Calculated properties

We ran TPSSh on the As_Sb defect (next to 4 Al) in GaAl3Sb4 (Amm2) (on 1 of 16 sublattice sites) and found that its computed widest gap near the Fermi level is 1.165 eV and its computed gap between filled and empty levels is 1.165 eV.
When the Hg_Al defect in In2AlAs3 (Cm) (on 1 of 5 sublattice sites) is calculated with DFT (r2SCAN) (remark: doubtful), the substitution energy is 2.05 eV.
We ran DFT (r2SCAN) on the Sb_Pd^{0} defect (site 1 of 5) in Pd12Au3Sb (P4/mmm) (32-atom supercell, elemental reference states) (remark: doubtful) and found that its defect formation energy is -1.28 eV.
We ran HSE12s on Ni substituting for Cu in Hf4CuP (P4/mcc) (1 in 4) and found that its density of states within about 0.4 eV of the Fermi level is 0.681 states/eV per atom.
When a neutral Te-on-W antisite (next to 5 S and 1 Te) in W2S3Te (P2/m) (24-atom cell) is calculated with HSE06+D3(BJ) (remark: doubtful), the net spin moment of the cell is 0.500 μB and the largest spin moment on one atom is 0.138 μB.
When Sr4Se3 (C2/m) is calculated with SOGGA11, the density of states within about 0.4 eV of the Fermi level is 0.290 states/eV per atom.
We ran MS1 on InSn2Te3 (P-3m1) (remark: doubtful: it includes the strain energy of another functional's geometry) and found that its energy of formation is -0.25 eV/atom.
We ran MACE-MPA-0 (machine-learned potential) on VWGeSi3 (P4mm) and found that its shear modulus (Hill average) is 140.3 GPa, its Young's modulus (Hill average) is 344.2 GPa, its elastic constant C11 is 351.6 GPa, its elastic constant C12 is 143.1 GPa, its elastic constant C13 is 113.8 GPa and its elastic constant C33 is 447.9 GPa.
When Mg2La8In (C2/m) is calculated with DFT-PBEsol, the lowest optical phonon at the zone centre (negative if imaginary) is 29.66 cm⁻¹.
When the (001) surface of FeZn2 (I41/amd) (5.4 Å film) is calculated with hybrid DFT (HSE06) (remark: doubtful), the work function is 4.27 eV.
When Ta5Ru6Pt (001) (Immm) (film 19.0 angstroms in thickness) is calculated with DFT-PBEsol, the work function is 4.75 eV.
When the Vac_Mn^{0} defect in Mn2Sb2O7 (Fd-3m) (44 atoms/cell) is calculated with DFT-PBEsol (remark: not the ground state), the mean outward shift of the defect site's first shell of neighbours is 0.544 Å and the largest shift of a host atom is 0.557 Å.
When the Vac_La^{0} defect in LaZn3N3 (P63/mmc) (42-atom supercell, elemental reference states) is calculated with DFT (r2SCAN), the defect formation energy is 6.86 eV.
When a neutral O vacancy in RbGeO6I (P312) (27-atom cell, from the pure elements) is calculated with MACE-MPA-0 (machine-learned potential), the defect formation energy is 1.37 eV.
When Hg4Pd5 (I4/mmm) is calculated with MACE-MPA-0 (machine-learned potential), the energy of formation is -0.12 eV/atom.
When PtAg2Cu3 (Pmmm) is calculated with DFT (r2SCAN), the volume is 14.1 Å³/atom.
When a neutral Li interstitial in Ga3Al5N7As (Cm) (32-atom cell) is calculated with hybrid DFT (HSE06) (remark: doubtful: the cell may not be fully relaxed), the density of states within about 0.4 eV of the Fermi level is 0.082 states/eV per atom.
When Sc15Mo3N16F2 (P1) (well-separated dopants) is calculated with r²SCAN+SOC, the density of states within about 0.4 eV of the Fermi level is 0.304 states/eV per atom.
We ran DFT-PBEsol on a neutral Si-on-Ru antisite (site 1 of 3) in Ta2Ru3Si2 (R3m) (28-atom cell) (remark: doubtful: the moment doesn't fit the electron count, so bands are partly filled on this k-mesh) and found that its net spin moment of the cell is 0.654 μB and its largest spin moment on one atom is 0.058 μB.
When the (101) surface of Mn4Al3 (I4/mmm) (8.4 Å film) is calculated with DFT-PBEsol, the net moment is 0.54 μB/atom.
When In substituting for Cu in chalcopyrite CuAlSe2 (I-42d) (1 in 10) is calculated with SCAN+rVV10 (remark: doubtful: it includes the strain energy of another functional's geometry), the substitution energy is 1.70 eV.
We ran r²SCAN+D3(BJ)-ATM on the Au_Cu defect in Ca2Pt3CuGa4 (P-4m2) (on 1 of 4 sublattice sites) and found that its density of states within about 0.4 eV of the Fermi level is 0.446 states/eV per atom.
We ran rev-vdW-DF2 on the Pd_Rh defect in NbRh (P4/mmm) (Pd doping level: 25%) and found that its density of states within about 0.4 eV of the Fermi level is 0.836 states/eV per atom.
We ran hybrid DFT (HSE06) on PbHgZn2Te4 (Pmm2) and found that its computed widest gap near the Fermi level is 1.243 eV and its computed gap between filled and empty levels is 1.243 eV.
When Mg4SiGeSe8 (F-43m) is calculated with DFT (r2SCAN), the density is 4.364 g/cm³, the mean distance to the nearest neighbour is 2.450 Å, the lattice constant a is 10.81 Å, the mean distance from Si to its 4 nearest neighbours is 2.319 Å and the mean distance from Ge to its 4 nearest neighbours is 2.402 Å.
We ran DFT-PBEsol on a neutral C interstitial in Ce2NiGa10 (I4/mmm) (26-atom cell) and found that its density of states within about 0.4 eV of the Fermi level is 1.414 states/eV per atom and its largest spin moment on one atom is 0.473 μB.
When Pb4CdS5 (Immm) is calculated with r²SCAN+SOC (remark: doubtful: it includes the strain energy of another functional's geometry), the energy of formation is -0.59 eV/atom.
When the Vac_Hg^{0} defect (next to 2 S and 2 Se) in Hg2Zn5S6Se (P1) (28 atoms/cell) is calculated with hybrid DFT (HSE06), the computed widest gap near the Fermi level is 2.028 eV and the computed gap between filled and empty levels is 2.028 eV.
When Ti4AlN2O (Amm2) is calculated with DFT (r2SCAN), the lattice constant a is 11.84 Å, the lattice constant b is 2.983 Å, the lattice constant c is 5.171 Å, the density is 4.774 g/cm³, the mean distance to the nearest neighbour is 2.178 Å and the mean distance from N to its 6 nearest neighbours is 2.062 Å.
When W5Mo (P4/mmm) is calculated with BEEF-vdW, the density of states within about 0.4 eV of the Fermi level is 0.495 states/eV per atom.
When the (100) surface of Ag3AsSe4 (Pmn21) (11.9 Å film) is calculated with DFT (r2SCAN), the electron affinity is 4.35 eV.
When the Vac_Ag^{0} defect in a sheet of AgBrCl (36-atom supercell, elemental reference states) is calculated with hybrid DFT (HSE06) (remark: doubtful: it includes the strain energy of another functional's geometry), the defect formation energy is 1.31 eV.